First-principles data

compound & case & theory & remark & log10 of the total unimolecular decomposition rate constant in s⁻¹ at 100 °C, one-step channels & log10 of the total unimolecular decomposition rate constant in s⁻¹ at 200 °C, one-step channels & log10 of the total unimolecular decomposition rate constant in s⁻¹ at 300 °C, one-step channels & log10 of the total unimolecular decomposition rate constant in s⁻¹ at 400 °C, one-step channels & temperature for a total one-step unimolecular decomposition rate of 0.01 s⁻¹ [°C] \\
\hline
gaseous Al(CH2CHCH2)(N(CH3)2)2 & 10 Pa in N$_2$ carrier gas at 100 Pa & unimolecular rate theory on PBE0-D3(BJ) & the same calculation in ωB97M-V missed its lab check on main-group rates & -7.6 & -3.3 & -0.5 & 1.5 & 240 \\
gaseous Al(CH3CH(CH2)CH3)2(CH3O) & 10 Pa in 100 Pa of N2 & unimolecular rate theory on PBE0-D3(BJ) & the same calculation in ωB97M-V missed its lab check on main-group rates & -9.0 & -4.4 & -1.3 & 0.9 & 275 \\
gaseous Al(C2H5)I2 & 10 Pa in N$_2$ carrier gas at 100 Pa & unimolecular rate theory on r²SCAN-D4//PBE0-D3(BJ) & the same calculation in ωB97M-V missed its lab check on main-group rates & -6.4 & -2.4 & 0.3 & 2.1 & 215 \\
gaseous Al(CH3CH(CH3)O)(C2H5)2 & 10 Pa in N$_2$ carrier gas at 100 Pa & unimolecular rate theory on ωB97M-V//PBE0-D3(BJ) & this method missed its lab check on main-group rates & -8.9 & -4.2 & -1.2 & 1.0 & 270 \\
gaseous Zr(CH3)2Cp2 & 10 Pa in N$_2$ carrier gas at 100 Pa & unimolecular rate theory on ωB97M-V//PBE0-D3(BJ) & this method missed its lab check on main-group rates; faster routes may be missing & -12.0 & -6.9 & -3.5 & -1.0 & 355 \\
gaseous Zn(iPr-amd)(C2H5) & 10 Pa in 100 Pa of N2, iPr-amd: N,N'-diisopropylacetamidinate & unimolecular rate theory on PBE0-D3(BJ) & the same calculation in ωB97M-V missed its lab check on main-group rates; faster routes may be missing & -14.1 & -8.4 & -4.5 & -1.2 & 375 \\
gaseous HCOOH & 10 Pa in N$_2$ carrier gas at 100 Pa & unimolecular rate theory on ωB97M-V//PBE0-D3(BJ) & this method missed its lab check on main-group rates & -26.7 & -18.4 & -13.1 & -9.4 & 765 \\
gaseous Al(CH3O)(CH3)2 & 10 Pa in 100 Pa of N2 & unimolecular rate theory on ωB97M(2)//PBE0-D3(BJ) & the same calculation in ωB97M-V missed its lab check on main-group rates & -14.3 & -8.5 & -4.7 & -2.0 & 400 \\